We ran DFT-HSE06 on stannite copper cadmium germanium selenide (I-42m) and found that its calculated least direct gap is 0.93 eV, its density is 5.57 g/cm³ and its energy above competing phases is -14 meV/atom. In the lab, it shows a band gap of 1.29 eV (α, stannite type) and a density of 5.45 g/cm³ (α, stannite type).
We ran DFT-r2SCAN on α-RhBi2 and found that its density is 11.63 g/cm³, its energy above competing phases is -39 meV/atom, its cohesive energy is 3.56 eV/atom and its states at Fermi level is 0.17 per eV per atom. In experiments on it, the density is 12.06 g/cm³ (α, powder, 293 K, annealed at 250 C, immersion in CCl4).
We ran DFT-HSE06 on hexagonal RbNa2Nb3O9 (P6mm) and found that its calculated band gap is 4.52 eV.
We ran DFT-r2SCAN on trigonal ScAl2BO2 (P-3m1) and found that its volume is 12.1 Å³/atom.
When orthorhombic SrHgGeSe4 (Ama2) is calculated with DFT-r2SCAN, the net moment is 0.00 μB/atom.
When BaSn4Te5 (I4/m) is calculated with DFT-r2SCAN, the density is 5.93 g/cm³, the energy above competing phases is 50 meV/atom and the cohesive energy is 3.23 eV/atom.
We ran DFT-HSE06 on AlBr3 (Imm2) and found that its calculated band gap is 4.19 eV.
We ran DFT-HSE06 on tetragonal AgInSe (P4/nmm) and found that its calculated least direct gap is 0.65 eV.
When hexagonal Re2Pt (P63/mmc) is calculated with DFT-PBEsol, the phonon-limited resistivity at 300 K is 11.7 μΩ cm.
We ran DFT-r2SCAN on hexagonal YbPdPb (P-62m) and found that its density is 11.86 g/cm³, its energy above competing phases is -56 meV/atom and its cohesive energy is 3.72 eV/atom.
When orthorhombic Na2YbHgAs2 (Pmc21) is calculated with DFT-r2SCAN, the energy of formation is -0.75 eV/atom.
When CaCuI (P-3m1) is calculated with r2SCAN+rVV10, for the best-conducting or the mean polarisation, the photon energy at which transitions between bands give an ε2 of 1 for the best-conducting or the mean polarisation is 0.41 eV and the energy of the lowest plasmon for the best-conducting or the mean polarisation is 2.09 eV.